DFT results

compound	symmetry	functional	magnetocrystalline anisotropy coefficient [MJ/m³]	E_MAE [meV per magnetic atom]
TiCo4Al3	I4/mmm	r2SCAN+SOC	-0.28	-0.042